Computed values

| crystal | space group | case | functional | remark | ω_max(Γ) [cm^-1] |
|---|---|---|---|---|---|
| monoclinic Ba4BrI4P | C2/m, monoclinic | - | DFT (PBEsol) | without LO-TO splitting | 193 |
| orthorhombic Ag3La2Pt4Zn | C222, orthorhombic | (100)-plane biaxial strain: +1% | r2SCAN meta-GGA | without LO-TO splitting | 173 |
| cubic BiCuSn | F-43m, cubic | at a pressure of 4.5 GPa | GAM | without LO-TO splitting | 134 |
| CdHg2Mg2Te5 | R3m | - | r2SCAN meta-GGA | without LO-TO splitting | 267 |